Simulation summary

rhombohedral CdTl<sub>4</sub>P<sub>4</sub>S in R3m, at 1 GPa / r2SCAN meta-GGA / lowest zone-centre optic mode frequency (negative when imaginary): 24.91 cm⁻¹
monoclinic BaPtSb<sub>2</sub> in P2/m / DFT (PBEsol) / lowest zone-centre optic mode frequency (negative when imaginary): 72.35 cm⁻¹ / electron-phonon mass enhancement parameter λ: 0.226 / 300 K electron mean free path: 17.07 nm
Y2Ga2AlAs5 in R3m / PET-MAD-S 1.6 (machine-learned potential) / lowest zone-centre optic mode frequency (negative when imaginary): -31.14 cm⁻¹
orthorhombic Hf<sub>2</sub>N<sub>2</sub>Se in Immm / MACE-MPA-0 (machine-learned potential) / lowest zone-centre optic mode frequency (negative when imaginary): 32.35 cm⁻¹
monoclinic TiGe<sub>3</sub>O<sub>8</sub> in C2/m / DFT (PBEsol) / lowest zone-centre optic mode frequency (negative when imaginary): 113.3 cm⁻¹ / mean phonon thermal conductivity κ<sub>ph</sub> at a temperature of 300 K: 19.64 W/(m·K) / average lattice thermal conductivity of the isotopically pure crystal at 300 K: 20.09 W/(m·K)
monoclinic As<sub>2</sub>Se<sub>3</sub> in C2/m, -0.5% uniaxial strain along [010] / HSE06+D3(BJ) / lowest zone-centre optic mode frequency (negative when imaginary): 53.30 cm⁻¹
tetragonal ordered CdSe<sub>0.5</sub>Te<sub>0.5</sub> in I-42d, at 2 GPa / r2SCAN meta-GGA / lowest zone-centre optic mode frequency (negative when imaginary): 32.84 cm⁻¹
2H-TaS2 in P63/mmc, +1.5% uniaxial strain along [11-20] / HSE06+D3(BJ) / lowest zone-centre optic mode frequency (negative when imaginary): 34.03 cm⁻¹
AlAsO4 in P21 / r2SCAN meta-GGA / lowest zone-centre optic mode frequency (negative when imaginary): 14.15 cm⁻¹
monoclinic Ca<sub>4</sub>Cu<sub>3</sub>AuGa<sub>2</sub> in Cm, +2% biaxial strain in the (001) plane / PET-MAD-S 1.6 (machine-learned potential) / lowest zone-centre optic mode frequency (negative when imaginary): 54.74 cm⁻¹
BeZn2S2Te in Imm2 / r2SCAN meta-GGA / lowest zone-centre optic mode frequency (negative when imaginary): 77.48 cm⁻¹ / mean phonon thermal conductivity κ<sub>ph</sub> at a temperature of 300 K: 17.16 W/(m·K) / average lattice thermal conductivity of the isotopically pure crystal at 300 K: 18.15 W/(m·K)
YNiZn4 in R3m, on the lattice of YPdZn4 / HSE06 hybrid DFT / lowest zone-centre optic mode frequency (negative when imaginary): 59.49 cm⁻¹
orthorhombic Zr<sub>2</sub>Mg<sub>3</sub>Ge in Pmm2 / DFT (PBEsol) / lowest zone-centre optic mode frequency (negative when imaginary): -28.76 cm⁻¹
tetragonal AuInS<sub>2</sub> in P-4m2 / DFT (PBEsol) / lowest zone-centre optic mode frequency (negative when imaginary): -32.09 cm⁻¹
cubic Li<sub>2</sub>CdSn in F-43m / HSE06 hybrid DFT / lowest zone-centre optic mode frequency (negative when imaginary): 128.0 cm⁻¹
tetragonal ZrAuGa<sub>2</sub> in P4/mmm / PET-OMat-S (machine-learned potential) / lowest zone-centre optic mode frequency (negative when imaginary): 67.55 cm⁻¹
hexagonal ZrAuIn in P6<sub>3</sub>mc / PET-OMAD-S (machine-learned potential) / lowest zone-centre optic mode frequency (negative when imaginary): 68.08 cm⁻¹
orthorhombic ordered Ge<sub>0.75</sub>Sn<sub>0.25</sub>O<sub>2</sub> in Pmmm / DFT (PBEsol) / lowest zone-centre optic mode frequency (negative when imaginary): 105.8 cm⁻¹ / mean phonon thermal conductivity κ<sub>ph</sub> at a temperature of 300 K: 22.01 W/(m·K) / average lattice thermal conductivity of the isotopically pure crystal at 300 K: 22.78 W/(m·K)
tetragonal ordered Cd<sub>0.8</sub>Zn<sub>0.2</sub>S in I-4m2 / DFT-LDA / lowest zone-centre optic mode frequency (negative when imaginary): 41.75 cm⁻¹
hexagonal PtZn<sub>2</sub>Si in P6<sub>3</sub>/mmc / DFT (PBEsol) / lowest zone-centre optic mode frequency (negative when imaginary): 47.55 cm⁻¹ / ab-plane electron-phonon resistivity at 300 K: 15.58 μΩ-cm / c-axis electron-phonon resistivity at 300 K: 50.90 μΩ-cm / electron-phonon mass enhancement parameter λ: 0.424 / 300 K electron mean free path: 10.08 nm
Cs2K2Mg4SbAs3 in I4mm, -0.75% biaxial strain in the (001) plane / DFT (PBEsol) / lowest zone-centre optic mode frequency (negative when imaginary): 51.33 cm⁻¹
tetragonal Ag<sub>2</sub>Pt<sub>3</sub>Zn in P4/mmm / PET-OMat-S (machine-learned potential) / lowest zone-centre optic mode frequency (negative when imaginary): 46.26 cm⁻¹
trigonal ordered Zn<sub>0.25</sub>Cd<sub>0.75</sub>S<sub>0.75</sub>Se<sub>0.25</sub> in P3m1, at 1 GPa / r2SCAN meta-GGA / lowest zone-centre optic mode frequency (negative when imaginary): 31.25 cm⁻¹
tetragonal VNb<sub>3</sub>C<sub>2</sub>N<sub>2</sub> in P4/mmm / HSE06 hybrid DFT / lowest zone-centre optic mode frequency (negative when imaginary): -130.4 cm⁻¹